We ran DFT-PBE on the (110) face of orthorhombic TiSnTe₄ (Imma) (slab thickness = 8.5 Å) and found that its density of states N(E) averaged over approximately EF ± 0.2 eV is 0.386 states/eV per atom.
When the (0001) face of rhombohedral Li₃Ga₂ (R3̄m) (slab thickness = 4.6 Å) is calculated with DFT (LDA), the density of states N(E) averaged over approximately EF ± 0.2 eV is 0.511 states/eV per atom.
We ran DFT (LDA) on a (10-10) film of molybdenum phosphide (thickness ≈ 8 Å) and found that its density of states N(E) averaged over approximately EF ± 0.2 eV is 0.662 states/eV per atom.
When a (001) film of nickel monosilicide (thickness ≈ 8 Å) is calculated with DFT-PBEsol, the density of states N(E) averaged over approximately EF ± 0.2 eV is 0.528 states/eV per atom.
When the (110) surface of Co2PdNi (Pmmm) (4.2 Å film) is calculated with DFT (r2SCAN), the density of states N(E) averaged over approximately EF ± 0.2 eV is 0.861 states/eV per atom, the spin polarisation of the electronic states near the Fermi level is -71.34 % and the maximum spin magnetic moment on a single atom is 2.087 Bohr magnetons.
We ran DFT-PBE on the (110) face of ferrite (iron) (slab thickness = 16.0 Å) and found that its density of states N(E) averaged over approximately EF ± 0.2 eV is 1.051 states/eV per atom, its spin polarisation of the electronic states near the Fermi level is 21.48 % and its maximum spin magnetic moment on a single atom is 2.549 Bohr magnetons.
We ran DFT (r2SCAN) on the (010) face of orthorhombic TiMo (Cmmm) (slab thickness = 6.9 Å) and found that its density of states N(E) averaged over approximately EF ± 0.2 eV is 1.174 states/eV per atom.
We ran revPBE+D3(BJ) on the (0001) face of hexagonal InC (P6₃/mmc) (slab thickness = 10.0 Å) and found that its density of states N(E) averaged over approximately EF ± 0.2 eV is 0.476 states/eV per atom.